Computed values

- KCdP (P$\bar{6}$m2): HSE03 theoretical E$_{g}$ 0.72 eV
- Y$_{2}$GaTe (R$\bar{3}$m): DFT (LDA) mean density of states in a window of roughly ±0.2 eV centred on E$_{F}$ 0.454 states/eV per atom, average v$_{F}$ 4.851 10⁵ m/s
- IrPdCuGa (F$\bar{4}$3m), at p = 5 GPa: HSE12s theoretical E$_{g}$ 0.00 eV
- AlB$_{3}$N$_{4}$ (Pm), [001] axis strained uniaxially by -1.5%: r2SCAN+rVV10 longest N–neighbour distance in the first coordination sphere 1.626 Å, average lateral strain 0.120 %
- TaCoSi (F$\bar{4}$3m): DFT (PBEsol) mean atomic volume 14.4 A^3/atom
- LiBeZrAu (F$\bar{4}$3m): SCAN+rVV10 theoretical minimum vertical band gap 1.149 eV
- Cs$_{2}$NaInH$_{6}$ (Fm$\bar{3}$m), at p = 3 GPa: hybrid DFT (HSE06) theoretical E$_{g}$ 2.40 eV
- KLiTe (Pnma): DFT (r2SCAN) unit-cell edge length a 8.403 Å, b lattice parameter 4.939 Å, cell length c 8.424 Å, density 3.299 g/cc, ⟨d$_{NN}$⟩ 3.072 Å, Te–neighbour distance averaged over the 4 closest atoms 2.947 Å
- rock-salt calcium oxide, [110] axis strained uniaxially by +3%: DFT (r2SCAN) theoretical E$_{g}$ 4.09 eV [experimental value: unstrained CaO (rocksalt, Fm-3m): band gap 6.9 eV]
- Zr$_{2}$RhNiCu$_{2}$Al$_{2}$ (P$\bar{4}$m2): DFT (PBEsol) (remark: without LO-TO splitting) highest Γ-point phonon frequency 297 1/cm
- TiTaInC (P$\bar{6}$m2), cell parameters taken from TiVInC: DFT (PBEsol) ab-plane electron-phonon resistivity at 300 K 17.34 uOhm cm, phonon-limited resistivity along the c axis at 300 K 34.81 uOhm cm, dimensionless electron–phonon coupling λ$_{el}$-ph 0.219, average distance an electron travels between collisions at 300 K 12.62 nm
- RbCuS (P6$_{3}$/mmc): hybrid DFT (HSE06) bulk modulus B 41 GPa
- ordered Sc$_{0.5}$In$_{0.5}$N (P4/nmm): DFT (PBEsol) bulk modulus B 194 GPa
- B$_{2}$NP (I$\bar{4}$2d): vdW-DF-cx electron effective mass m* 0.34 m₀
- Ta2W2CN3 (Pmm2): HSE12s theoretical E$_{g}$ 0.00 eV
- V4InC2Sb (P-6m2): DFT (r2SCAN) ab-plane electron-phonon resistivity at 300 K 39.77 uOhm cm, phonon-limited resistivity along the c axis at 300 K 131.5 uOhm cm, dimensionless electron–phonon coupling λ$_{el}$-ph 0.535, average distance an electron travels between collisions at 300 K 2.839 nm
- CaCo$_{3}$B (Pm$\bar{3}$m): DFT (r2SCAN) (remark: doubtful: the cell's symmetry or starting geometry may have kept it from a lower structure) mean atomic volume 13.0 A^3/atom
- Sc$_{2}$SSe$_{2}$ (C2/m): DFT (PBEsol) theoretical minimum vertical band gap 1.287 eV
- LaRu$_{2}$SiGeN (I4mm): PET-OMat-S (machine-learned potential) ω$_{max}$(Γ) of the simulation cell 880.1 1/cm
- CuAg (Fd$\bar{3}$m): PET-OMAD-S (machine-learned potential) modulus of rigidity (Hill average) 40.54 GPa, E$_{Hill}$ 110.3 GPa, C$_{11}$ 160.6 GPa, C$_{12}$ 118.0 GPa, C$_{44}$ 62.22 GPa, Poisson's ratio (Voigt–Reuss–Hill average) 0.361
- Na2CdCl2Br2 (I4/mmm): hybrid DFT (HSE06) mean atomic volume 29.4 A^3/atom
- SrCa$_{2}$S$_{3}$ (P$\bar{3}$m1): OFR2 theoretical minimum vertical band gap 3.163 eV
- In$_{2}$B$_{4}$As$_{3}$Bi$_{3}$ (P3m1): PET-OMAD-S (machine-learned potential) C$_{44}$ 25.56 GPa, Poisson's ratio (Voigt–Reuss–Hill average) 0.294, longitudinal sound velocity v$_{l}$ (polycrystalline) 3.914 km s⁻¹, polycrystalline shear wave velocity 2.114 km s⁻¹, elastic Debye temperature θ$_{D}$ 252.1 K
- MoGeSi (C2/c): hybrid DFT (HSE06) (remark: doubtful: it includes the strain energy of another functional's geometry) formation energy -0.23 eV/atom